Compound & Space group & experiment & Theory & Result \\
\hline
WTiLi2O6 & R3 & - & r2SCAN & enthalpy of formation -2.7 eV/atom \\
ScTiSi & P4/nmm & - & r2SCAN & mean atomic volume 18 Å3/atom \\
Ag3Sb & Pm-3m & Ag3Sb (dyscrasite, Pmm2): density 9.71 g/cm³ (measured specific gravity) & r2SCAN & crystallographic density Dx 9.58 g/cm3; formation energy ΔEcp relative to the most competing phases 51 meV/atom; cohesive energy 2.74 eV/atom; density of states at the Fermi energy 0.28 per eV per atom \\
SnAgCa & Pnma & - & r2SCAN & enthalpy of formation -0.5 eV/atom \\
Ho2HgO4 & C2/m & - & r2SCAN & crystallographic density Dx 9.68 g/cm3; formation energy ΔEcp relative to the most competing phases -11 meV/atom \\
BeSiP2 & I-42d & - & r2SCAN & calculated bandgap energy 1.5 eV \\
LiSi4C2N3 & Cmc21 & - & r2SCAN & enthalpy of formation -0.9 eV/atom \\
MoVTi2 & F-43m & - & PBE & mean atomic volume 16 Å3/atom \\
Cs2InCl5 & P4/mmm & - & QSGW with the vertex & quasiparticle band gap from QSGW including vertex corrections 6.35 eV; Eg^dir (QSGW + vertex) 6.35 eV \\
Ba2RbBr5 & I4/mcm & - & r²SCAN+rVV10 & crystallographic density Dx 4.50 g/cm3; cohesive energy 3.97 eV/atom \\
Bi4Pd3Nd3 & I-43d & - & r2SCAN & enthalpy of formation -0.9 eV/atom \\
PbTl2O2 & P-3m1 & - & r²SCAN+rVV10 & magnetization M 0.0 μB/atom \\